Computed values

Within ωB97M-V/SMD//B3LYP-D4, the third transition state in the aqueous cleavage of the Ge-Ge bond of Ge(GeH3)(OH)2-GeH3 (a cluster model of germanium) by HF2⁻ (6 further explicit waters, etchant at 1 mol/L, associative path; at this point: H transfer) is found to have an IAO atomic charge at the Ge centre of 1.37 e and an IAO-derived partial atomic charge on the Ge being displaced of -0.18 e.